Computed values

rev-vdW-DF2 gives Mo substituted for one Ta atom 0.9 Å beneath the N-terminated (10-11) surface of ε-TaN a height of Mo above the clean surface's top atoms of -0.95 Å, a displacement of Mo from the lattice site of 0.07 Å, a distance from Mo to the nearest N of 1.95 Å, a distance from Mo to the nearest Ta of 2.77 Å, a Bader charge of Mo of 0.99 e and a largest displacement of a host atom of 0.08 Å.